{"compound": "rhombohedral BaNi4O8", "space_group": "#166", "method": "HSEsol", "largest local magnetic moment (spin contribution) [μB]": 1.674}
{"compound": "monoclinic Pt2Ni5Ga2", "space_group": "#12", "method": "HSE06", "density of states N(E) averaged over approximately EF ± 0.2 eV [states/eV per atom]": 0.581}
{"compound": "tetragonal Y2ZrPd9", "space_group": "#123", "method": "r2SCAN", "unit-cell edge length a [angstrom]": 4.054, "unit-cell parameter c [angstrom]": 12.23}
{"compound": "TiNi9Sb2", "space_group": "P4/mmm", "system": "neutral Ni vacancy (site 4 of 4), 48-atom cell, from the pure elements", "method": "N12", "remark": "doubtful: it includes the strain energy of another functional's geometry", "defect formation enthalpy ΔHf [eV]": 1.69}
{"compound": "triclinic Cs4Se2Te3S", "space_group": "#1", "method": "r2SCAN", "remark": "doubtful", "reciprocal of the direction-averaged inverse hole effective mass [m₀]": 2.159}
{"compound": "HoRu2Si2", "space_group": "I4/mmm", "system": "(100) surface, 4.1 Å film", "method": "PBEsol", "remark": "doubtful", "density of states N(E) averaged over approximately EF ± 0.2 eV [states/eV per atom]": 1.596, "spin polarization around the Fermi energy [%]": -42.58}
{"compound": "Cs2CaCl2IBr", "space_group": "Cmcm", "method": "revTPSS", "remark": "doubtful: it includes the strain energy of another functional's geometry", "E_form [eV/atom]": -2.13}
{"compound": "monoclinic Sr3LaAg2Zn2", "space_group": "#8", "method": "HSE06", "calculated band gap Eg [eV]": 0.00}
{"compound": "rhombohedral CdIn4As4Se", "space_group": "#160", "method": "PBEsol", "second-order elastic constant C44 [GPa]": 20.61, "Voigt-Reuss-Hill Poisson ratio ν_VRH": 0.310, "polycrystalline P-wave velocity [km s⁻¹]": 3.931, "vt (polycrystal) [km s⁻¹]": 2.064, "θD from the mean sound velocity [K]": 225.8}
{"compound": "tetragonal Ir2PdGa3", "space_group": "#123", "system": "(101) facet, 5.6 Å film", "method": "HSE06", "work function Φ [eV]": 4.15}
{"compound": "B2 RhIn", "system": "Si(In), 3.7% Si", "method": "r2SCAN", "unit-cell edge length a [angstrom]": 3.196, "doped-site bond distance d_avg, averaged over the 8 nearest neighbours [angstrom]": 2.586, "atomic volume change ΔΩ/Ω0 [%]": -0.718}
{"compound": "monoclinic Ga2TeS4", "space_group": "#12", "method": "rev-vdW-DF2", "bulk modulus K [GPa]": 22}
{"compound": "Sc7Rh2Se2", "system": "thin film exposing the (010) face, about 14 Å thick (on the ordered crystal's own axes), with Ir for the outermost Rh", "method": "r2SCAN", "density of states N(E) averaged over approximately EF ± 0.2 eV [states/eV per atom]": 0.848}
{"compound": "hexagonal Ti3Cu4Si2", "space_group": "#189", "system": "(10-10) facet, 5.2 Å film", "method": "vdW-DF3-opt2", "density of states N(E) averaged over approximately EF ± 0.2 eV [states/eV per atom]": 0.964}
{"compound": "rhombohedral SrAu3", "space_group": "#166", "method": "HSE06", "density of states N(E) averaged over approximately EF ± 0.2 eV [states/eV per atom]": 0.275, "average band velocity magnitude at EF [10⁵ m/s]": 9.786}
{"compound": "rhombohedral Mg4Ag3Sn", "space_group": "#166", "system": "(11-20) facet, 11.8 Å film", "method": "MACE-MPA-0 (machine-learned potential)", "surface energy σ [J/m²]": 0.65}
{"compound": "ScNbO4", "space_group": "C2/m", "system": "(110) surface, 7.4 Å film", "method": "MACE-MPA-0 (machine-learned potential)", "surface energy σ [J/m²]": 0.62}
{"compound": "orthorhombic OsOF3", "space_group": "#63", "system": "two-dimensional crystal, 1 layer", "method": "rVV10", "remark": "doubtful: the average over energy may be far from the value at the Fermi level itself, and can even change the other way", "density of states N(E) averaged over approximately EF ± 0.2 eV [states/eV per atom]": 0.202}
{"compound": "trigonal CsRbCd2P2", "space_group": "#164", "system": "neutral Cd(P), 24-atom cell, from the pure elements", "method": "mBEEF", "remark": "doubtful: it includes the strain energy of another functional's geometry", "defect formation enthalpy ΔHf [eV]": 2.13}
{"compound": "monoclinic Lu5Ir2", "space_group": "#15", "method": "MACE-MPA-0 (machine-learned potential)", "E_form [eV/atom]": -0.74}
{"compound": "tetragonal Ba2IrPt3Ge4", "space_group": "#115", "system": "Cs(Ba), 1 in 8", "method": "optB88-vdW", "remark": "doubtful: it includes the strain energy of another functional's geometry", "ΔE_sub [eV]": 2.72}
{"compound": "tetragonal HfNbAg", "space_group": "#129", "method": "GAM", "volume [Å³/atom]": 19.5}
{"compound": "Bi2Ge3O9", "space_group": "P63/m", "system": "Te substituting for Bi, 1 in 4", "method": "r²SCAN+D3(BJ)", "calculated maximum gap around the Fermi energy [eV]": 3.555, "calculated gap between the highest occupied and lowest unoccupied levels [eV]": 0.000}
{"compound": "RbNiBr3", "space_group": "P63/mmc", "method": "r²SCAN+rVV10", "remark": "not the ground state", "E_form [eV/atom]": -1.42}